Q: What does r²SCAN+rVV10//rev-vdW-DF2 give for (CH3)2NNH2 adsorbed on Ru(0001) precovered with 0.6 cymene per nm² (1.59 nm² cell, cymene: p-cymene) (remark: the same calculation in rev-vdW-DF2 missed its lab check on clean surfaces; the clean surface's cell may differ in width)?
A: The coverage-induced change in adsorption energy from the clean surface (positive if weaker) is 0.31 eV.

Task: estimate the rev-vdW-DF2 result for CH<sub>3</sub>OH adsorbed on Mo(110) with a precoverage of 2.9 (CH<sub>3</sub>)<sub>3</sub>CN nm⁻² (periodic surface cell of 1.75 square nanometres) (remark: this method missed its lab check on clean surfaces; the clean surface's cell may differ in width).
Answer: coverage-induced change in adsorption energy from the clean surface (positive if weaker) 0.37 eV